DFT results

## Sc4Rh3Ir (I4/mmm), (116) surface
DFT (r2SCAN) results
surface energy σ: 1.99 J/m2

## Pb2TeS (Pmn21)
DFT (r2SCAN) results
K0: 38 GPa